Simulation summary

| formula | theory | remark | reaction energy E_rxn, non-interacting separate adsorbates [eV] |
|---|---|---|---|
| the reaction cyclo[C(C(C)(CH2))CHCHC(CH2)CHCH]* + O* → cyclo[C(C(C)(CH))CHCHC(CH2)CHCH]* + OH* on Ru(0001) | rev-vdW-DF2 | not checked against measurements | 0.88 |
| the reaction CH3CH2C(O)CHCHCHCH* + O* → CH3CH2C(O)CHCHCCH* + OH* on Mo(110) | optB88-vdW//rev-vdW-DF2 | not checked against measurements | 0.49 |